Mg2Y3CrS8 in R-3m, neutral interstitial H atom (H_i), 28-atom cell / r²SCAN+rVV10 / total spin magnetic moment of the cell 7 μB / largest on-site spin moment 3.313 μB
wollastonite-type CaGeO3, Pt substitutional on Ge (Pt_Ge) (site 2 of 3), 1 in 6 / GGA-PBEsol / total spin magnetic moment of the cell 2 μB / largest on-site spin moment 0.657 μB
half-Heusler NbCoGe, W substitutional on Nb (W_Nb), 1 in 8 / TASK (remark: doubtful: the moment doesn't fit the electron count, so bands are partly filled on this k-mesh) / total spin magnetic moment of the cell 0.556 μB / largest on-site spin moment 0.096 μB
cubic perovskite BaZrO3, P substitutional on O (P_O), 4.17% P / PBEsol+SOC / total spin magnetic moment of the cell 1 μB / largest on-site spin moment 0.303 μB / largest orbital moment magnitude on any atom 0.002 μB
ordered Zr0.75Hf0.25O2 in Pmm2, N substitutional on O (N_O) (site 1 of 6), 6.25% N / GGA-PBEsol / total spin magnetic moment of the cell 0.999 μB / largest on-site spin moment 0.499 μB
CsPdO6I in P312, neutral Cs interstitial, 27-atom cell / rev-vdW-DF2 / total spin magnetic moment of the cell 0.998 μB / largest on-site spin moment 0.226 μB
RbMnO6I in P312, neutral interstitial H atom (H_i), 27-atom cell / PBEsol+U / total spin magnetic moment of the cell 8 μB / largest on-site spin moment 2.857 μB
Rb3ZnH5 in I4/mcm, Cu substituting for Zn, 1 in 4 / SOGGA / total spin magnetic moment of the cell 1.002 μB / largest on-site spin moment 0.350 μB
Na4NiTeO6 in P-1, neutral missing O atom (V_O) (site 3 of 6), 48-atom cell / SCAN+rVV10 / total spin magnetic moment of the cell 8 μB / largest on-site spin moment 1.659 μB
ordered Ga0.5Al0.5Cl2 in P21/c, S substitutional on Cl (S_Cl) (site 2 of 4), 1 in 16 / r²SCAN+rVV10 / total spin magnetic moment of the cell 1 μB
CaZnPH in R-3m, neutral H vacancy, 32-atom cell / r²SCAN / total spin magnetic moment of the cell 1 μB / largest on-site spin moment 0.109 μB
MgCd3Se2Te2 in Amm2, Bi substitutional on Se (Bi_Se), 1 in 8 / r²SCAN / total spin magnetic moment of the cell 1 μB / largest on-site spin moment 0.303 μB
Cu3Nb2O8 in P-1, Ca substitutional on Cu (Ca_Cu) (site 1 of 2), 1 in 6 / r²SCAN (remark: not the ground state) / total spin magnetic moment of the cell 5 μB / largest on-site spin moment 0.692 μB
KSO4 in P-1, P substitutional on O (P_O) (site 4 of 4), 1 in 16 / mBJ / total spin magnetic moment of the cell 1 μB / largest on-site spin moment 0.408 μB
NaHClBr in Cm, Te substitutional on Br (Te_Br), 1 in 9 / vdW-DF-cx / total spin magnetic moment of the cell 1 μB / largest on-site spin moment 0.700 μB
ordered Sc0.5Al0.5N in Pm, neutral missing Al atom (V_Al) (site 4 of 4), 32-atom cell / HLE16 / total spin magnetic moment of the cell 3.001 μB / largest on-site spin moment 0.639 μB